* Ag2CdSiSe3Te (Cm), -3% biaxial strain in the (100) plane: r²SCAN volume per atom 26 Å³ per atom
* Mn7Pd (Im-3m): LAK DOS near EF (about ±0.2 eV) 0.531 states/eV per atom, spin polarisation of the electronic states near the Fermi level -43.60 %, largest atomic spin magnetic moment 4.009 μ_B
* LaIn2Al (P4/mmm): GGA-PBEsol product of resistivity and electron mean free path in the ab plane 10.88 10⁻¹⁶ Ω m², ρλ along the c-axis 13.57 10⁻¹⁶ Ω m², isotropic Poisson ratio (VRH) 0.246, longitudinal wave velocity of the polycrystalline aggregate 4.080 km s⁻¹, aggregate shear-wave velocity VS 2.368 km s⁻¹, Debye temperature derived from elastic moduli 269.1 K
* Ge4O2SBr2 (C2/m): HISS computed minimum vertical band gap 2.049 eV